Simulation summary

| Crystal | Symmetry | Case | Theory | Typical Ir–Ir NN distance [Å] | Typical separation of Ir from its nearest Ni neighbour [Å] | Typical separation of Ir from its nearest Al neighbour [Å] | Typical Ni–Ni NN distance [Å] | Typical separation of Ni from its nearest Al neighbour [Å] | Typical Al–Al NN distance [Å] |
|---|---|---|---|---|---|---|---|---|---|
| cubic nickel monoaluminide | Pm3̄m, #221 | iridium atoms randomly occupying nickel lattice sites, 6% of Ni sites, equivalent to 2.8 per 100 total lattice sites | GGA-PBEsol | 4.52 | 2.84 | 2.52 | 2.84 | 2.47 | 2.83 |